Simulation summary

trigonal Sc$_{2}$InGaO$_{6}$ (P-3m1), (10-10) slab, d$_{slab}$ = 5.8 Å
functional: DFT-PBE
theoretical bandgap energy: 1.41 eV